First-principles data

formula & theory & remark & E$_{ads}$ (vs. isolated atom, negative = bound) [eV] \\
\hline
single H adatom on bare rutile TiO2(110) & r²SCAN+rVV10 & not checked against measurements; may depend on the cell and k-mesh; depends on the slab's thickness & -2.681 \\
a single Cu adatom on Mo(110) with In in a quarter of its top layer & r²SCAN+rVV10 & this method missed its lab check on metal adatoms; the added element's arrangement is assumed & -3.701 \\
isolated Ru_ad on Cu(111) with a 1/4 ML N adlayer & RPBE & the same calculation in r2SCAN+rVV10 missed its lab check on metal adatoms; the adatom is metastable, as it's lower once it enters or rearranges the surface; the added element's arrangement is assumed & -6.481 \\
single Ru adatom on Ru(0001) at −1.5% biaxial strain & r²SCAN+rVV10 & this method missed its lab check on metal adatoms; functionals disagree on its spin & -5.151 \\
lone Co ad-atom on Ta(110) & DFT-PBEsol & the same calculation in r2SCAN+rVV10 missed its lab check on metal adatoms; functionals disagree on its spin & -5.614 \\
single Au adatom on bare Ti-terminated TiN(111) & RPBE & the same calculation in r2SCAN+rVV10 missed its lab check on metal adatoms; the program warned about an electronic state; the slab's magnetism may be an artefact & -3.587 \\
lone Ru ad-atom on Rh(111) & r²SCAN+rVV10 & this method missed its lab check on metal adatoms; functionals disagree on its spin; the slab's magnetism may be an artefact & -4.591 \\
single Nb adatom on a 1-ML pseudomorphic Nb film on W(110) & DFT-PBEsol & the same calculation in r2SCAN+rVV10 missed its lab check on metal adatoms; the added element's arrangement is assumed & -5.742 \\
single Ru adatom on the Co(0001) surface whose outermost layer is one-quarter Ge & RPBE & the same calculation in r2SCAN+rVV10 missed its lab check on metal adatoms; functionals disagree on its spin; the added element's arrangement is assumed & -3.695 \\
isolated rhodium adatom on a two-layer pseudomorphic rhodium film on the (111) surface of iridium & r²SCAN+rVV10 & this method missed its lab check on metal adatoms; the program warned about an electronic state; functionals disagree on its spin; the slab's magnetism may be an artefact; the added element's arrangement is assumed & -4.387 \\